(CH3)2NNH2* dissociation to N(CH3)2* + NH2* on β-Mo2N(001) (Mo/N termination) by harmonic transition-state theory on RPBE//rev-vdW-DF2 → log10 of the forward rate constant in s⁻¹ (200 °C) 11.5, log10 of the forward rate constant in s⁻¹ (300 °C) 11.8, log10 of the forward rate constant in s⁻¹ (400 °C) 12.0, log10 of the backward rate constant in s⁻¹ (300 °C, per site at unit coverages) -4.7, log10 of the reaction probability per collision from the gas (300 °C) -2.2
bare Si(100), with buckled dimers (p(2×2)), one impact of a neutral 25 eV Cl atom, incident along the normal, aimed at a point 0.1 Å from the highest Si atom, on a line that passes 0.10 Å from Si at the top and 1.82 Å from Si 1.4 Å below the top, slab at 0 K, depths below the host's highest atom, negative above it by r²SCAN molecular dynamics (remark: one trajectory, not a mean) → gain in potential energy (at 64.4 fs) 10.60 eV, gain in potential energy (at 93.5 fs) 13.88 eV, gain in potential energy (at 169.3 fs) 15.37 eV, gain in potential energy (at 253.2 fs) 12.21 eV, gain in potential energy (at 295.9 fs) 11.07 eV, gain in potential energy (at 379.3 fs) 11.68 eV
CF2 on amorphous InGaZnO4 with 6.9 OH/nm², molecularly adsorbed at 0.86 per nm² by r²SCAN+rVV10 (remark: one small patch, and a learned potential made the glass; the surface is metastable, as it has a lower form; a bond of the surface opens) → net Bader charge on the adsorbate 0.01 e, vacuum level shift on adsorption 0.44 eV
AlN(10-10) surface with every topmost Al capped by one NH2 and every topmost N by one H, O atom (in C4H10AlO; bonded to C and Al; accepting 2 H bonds from N) of the adsorbed product of the step N-H* + AlMe2(OiPr) → N-AlMe(OiPr)* + CH4, surface coverage 1.08 nm⁻² by r²SCAN on r²SCAN+rVV10 geometries (remark: the product may have lower forms) → Bader charge of O (ground state) -1.38 e, Bader charge of O (with the core hole, counting its charge) -0.79 e, adsorbate's gain of Bader electrons with the core hole (which overstates the charge transfer) 0.15
beta-silicon nitride in P63/m, titanium-on-silicon substitution (Ti(Si)), minimum-energy configuration at every charge state by DFT-HSE06 (remark: the supercell may bias an open shell's anisotropy; not checked against measurements) → slope of the formation energy with tensile biaxial strain in the (001) plane (charge -1, Fermi level at the valence band top) -172 meV/%, slope of the formation energy with tensile strain under uniaxial stress along [100] (charge -1, Fermi level at the valence band top, minimum over orientations) -94 meV/%, slope of the formation energy with tensile strain under uniaxial stress along [100] (charge -1, Fermi level at the valence band top, maximum over orientations) -25 meV/%
non-crystalline Ga-Zn oxide of metal composition Ga:Zn = 5:1, Ga atom (bonded to 5 O; 2.67 Å from the defect) at an O vacancy holding one H (charge -1; as H on metal; the missing O was bonded to 3 Ga; nearest metals Ga at 1.5 Å, Ga at 1.7 Å, Ga at 2.1 Å, Ga at 3.2 Å and Ga at 3.4 Å) by HSE06 on r²SCAN geometries (remark: such values missed their lab check; a learned potential made the glass; metals trap two of the electrons, and in HSE06 such forms are almost never as stable as charge +1) → quadrupole coupling C_Q of ⁷¹Ga 13.3 MHz
polar orthorhombic (Pca21) ZrO2 with Ge on 6.25% of the cation sites and uncompensated vacancies on 1.56% of the O sites, stress-free, one quasi-random Zr30Ge2O63 cell by DFT-r2SCAN (remark: not checked against measurements) → lattice constant a 5.304 Å, lattice constant b 5.060 Å, lattice constant c 5.102 Å
CH3C(CH2)CH3* → CH3C(CH2)CH2* + H* on Ru(10-11) by rev-vdW-DF2 (remark: not checked against measurements) → reaction energy (each species adsorbed separately) -0.63 eV
the aqueous cleavage of the Si-O bond of Si(OH)3-OAl(OH)2(H2O) (a cluster model of a silicate of Al) by H3PO4, 3 further explicit waters, etchant at 1 mol/L, associative path by PBE0-D3(BJ)/SMD//B3LYP-D4 (remark: this method missed its lab check; the change with temperature is unreliable; the metal has fewer neighbors than in many solids, so may react far more easily than its film; the metal may hold too few waters; forms with a further bridge, which can be much lower, were left out) → log10 of the Eyring rate per bond in s⁻¹ (80 °C, 1 mol/L of etchant) 3.9, log10 of the Eyring rate per bond in s⁻¹ (160 °C, 1 mol/L of etchant) 4.6
vacant O site near the boundary between non-crystalline Al2O3 and non-crystalline InGaZnO4, at a depth of 0.7 Å in amorphous InGaZnO4 from interface 2, with 1 Al, 1 Ga and 1 In nearest neighbors, EF = E_VBM of a-InGaZnO4, relative to molecular O2 by DFT-HSE06 (remark: one site in one model; not checked against measurements) → formation energy (charge +1) 2.90 eV, formation energy (charge 0) 4.74 eV
low quartz (silicon dioxide), tin-on-silicon substitution (Sn(Si)), minimum-energy configuration at every charge state by DFT-r2SCAN (remark: not checked against measurements) → lowest principal value of the elastic dipole (positive if it expands the crystal) (charge 0) -0.1 eV, middle principal value of the elastic dipole (positive if it expands the crystal) (charge 0) 3.4 eV, highest principal value of the elastic dipole (positive if it expands the crystal) (charge 0) 6.2 eV
a-Al2O3 (7.2 OH/nm²), reaction [C6H6N]* + WF6 → F* + [C6H6N]WF5 at a full inhibitor layer of aniline (bound by aniline + OH* → C6H6N* + H2O; 4.5 per nm²), 1.11 nm² supercell by rev-vdW-DF2//r²SCAN+rVV10 (remark: not checked against measurements; one patch of a glass that a learned potential made; the slab has a lower form) → reaction energy (from the separated reactants to the separated products) 0.66 eV
non-crystalline In2O3, In atom (bonded to 6 O at 2.10 to 2.30 Å) (the lower in coupling of 2 such), pristine, quenched model 1 by DFT-r2SCAN (remark: such values missed their lab check, which had only other elements; a learned potential made the glass) → quadrupole coupling C_Q of ¹¹⁵In -213 MHz, field-gradient asymmetry η 0.60
reaction Mo(PhEt)2* → Mo(cyclo[C(CHCH3)CHCHCHCHCH])(PhEt)* + H* on Mo(110) precovered with 4.6 NH per nm², 1.75 nm² cell, PhEt: ethylbenzene by harmonic transition-state theory on optB88-vdW//rev-vdW-DF2 (remark: the same calculation in rev-vdW-DF2 missed its lab check on clean surfaces' barriers; may be too fast, as any rise to the separated fragments isn't counted) → log10 of the forward rate constant in s⁻¹ (200 °C) 11.5, log10 of the forward rate constant in s⁻¹ (300 °C) 11.8, log10 of the forward rate constant in s⁻¹ (400 °C) 12.0
the reaction OSiO* → SiO* + O* on Si-terminated tetragonal WSi2(112) by optB88-vdW//rev-vdW-DF2 (remark: not checked against measurements; the surface itself rearranges) → reaction energy (each species adsorbed separately) 0.68 eV
Si2N2O in Cmc21, B on Si's site next to a vacancy of N, charge 0, C1 symmetry, atom: the defect's B, with 1 O and 2 N as neighbours by DFT-r2SCAN → single-atom (Einstein) wavenumber (stiffest axis, with all other atoms held) 1036 cm-1, single-atom (Einstein) wavenumber (middle axis, with all other atoms held) 939 cm-1, single-atom (Einstein) wavenumber (softest axis, with all other atoms held) 632 cm-1
non-crystalline In-Zn oxide of metal composition In:Zn = 2:1, O atom (neighbours In at 2.13 Å (which has 5 O), In at 2.22 Å (5 O), In at 2.25 Å (5 O), In at 2.31 Å (6 O); 2.76 Å from the defect) at an O vacancy (charge +2; the missing O was bonded to 3 In; nearest metals In at 2.2 Å, In at 2.2 Å, In at 2.8 Å, In at 3.3 Å and In at 3.6 Å) by LAK on r²SCAN geometries (remark: such values missed their lab check; a learned potential made the glass; includes a lasting rearrangement of the glass) → quadrupole coupling C_Q of ¹⁷O 2.76 MHz, field-gradient asymmetry η 0.70
hydroxylated monoclinic HfO2(-111), with 2.3 terminal OH and 2.3 bridging OH per nm², surface O atom (bonded to 2 Hf, and to Hf of the adsorbate; 0.7 Å below the adsorbate-free surface's top heavy atom) beside the adsorbed product of the step (O)2Hf(NEtMe)2* + H2O → (O)2Hf(NEtMe)(OH)* + HNEtMe (earlier: Hf(NEtMe)4 binds at O-H and loses NEtMe as HNEtMe, then the grafted group loses NEtMe as HNEtMe to another O-H), coverage 0.76 per nm² by PBEsol ΔSCF on r²SCAN+rVV10 geometries (remark: its lab check passed, but had no case like this; the product may have lower forms) → core-level O 1s binding energy (from the vacuum level of the adsorbate-free surface, calibrated to one measured line) 535.26 eV, core-level O 1s binding-energy shift (relative to the substrate's own line) -0.08 eV
bare Pt(111), one impact of a neutral 4 eV Xe atom, incident at 45° from the normal, on a line that passes 0.94 Å from Pt at the top and 1.90 Å from Pt at the top, slab at 0 K by r²SCAN molecular dynamics (remark: not checked against measurements; one trajectory, not a mean) → exit angle of the reflected Xe (from the normal) 63 degrees, scattering angle of the reflected Xe (from its incident direction) 72 degrees
gaseous TaH4, name: tantalum tetrahydride by PBE0-D3(BJ)//ωB97X-D3(BJ) (remark: not checked against measurements) → vertical ionization energy 7.91 eV, adiabatic ionization energy 7.89 eV, vertical electron affinity 1.16 eV, adiabatic electron affinity 1.29 eV, anion vertical detachment energy 1.42 eV
SiMe2(NMe2)2 adsorbed on hydroxylated monoclinic ZrO2(-111), with 4.5 bridging OH per nm², molecularly adsorbed at 0.75 per nm² by HSE06-D3//r²SCAN+rVV10 (remark: not checked against measurements; a bond of the surface opens) → adsorption energy (negative if bound) -1.57 eV
pair of neutral Mo atoms in vacuum, lowest electronic state found, unrestricted calculation by scalar-relativistic r²SCAN (remark: spin-contaminated, so the true ground state's may differ) → net number of unpaired spins (1.5 Å apart) 0.00, net number of unpaired spins (1.6 Å apart) 0.00, net number of unpaired spins (1.8 Å apart) 0.00, net number of unpaired spins (2 Å apart) 0.00
the reaction Ir(cod)(Cp)* + O* → Ir(cyclo[CCHCHCHCH])(cod)* + OH* on Ir(111), cod: 1,5-cyclooctadiene by r²SCAN+rVV10//rev-vdW-DF2 (remark: this method puts whole depositions too far uphill) → reaction energy (each species adsorbed separately) -2.85 eV
RuAl (ruthenium aluminide) in Pm-3m, self-supporting film (orientation (110), thickness 1.48 nm), at 300 K, for charge transport in the [1-10] direction in a slab of 7 atomic planes by PBEsol + non-self-consistent spin-orbit coupling on rescaled r²SCAN geometries (remark: not checked against measurements; functionals differ widely on its moments) → ballistic conductance per width 15.6 G₀/nm, ballistic conductance per cross-sectional area 0.821 ×10¹⁵ S/m², ratio to the bulk's ballistic conductance per area 0.615, ratio to the bulk's conductivity (at the same constant relaxation time) 0.501